| Formula | Case | Theory | Remark | NQCC C_Q for ¹⁷O [MHz] | Asymmetry η_Q of the quadrupole coupling tensor |
|---|---|---|---|---|---|
| amorphous InGaZnO4 (cooled at 270 K/ps) | O atom (bonded to 1 In, 1 Ga and 2 Zn; to 1 In, 1 Ga and 1 Zn without the defect; 2.50 Å from the defect) at interstitial H (charge -1; as H on metal; nearest metals Zn at 1.7 Å, In at 1.8 Å, Ga at 2.5 Å, Zn at 3.3 Å and Zn at 3.3 Å) | DFT-r2SCAN | such values missed their lab check; a learned potential made the glass; usually not the lowest form at this charge | 4.26 | 0.37 |